Calculated properties

Task: estimate the DFT-PBE result for CuAu-ordered AlGaN2 [P-4m2] (remark: doubtful: it includes the strain energy of another functional's geometry).
Answer: energy of mixing ΔE_mix (reference states: GaN and AlN, both in space group F-43m) 1.913 meV atom⁻¹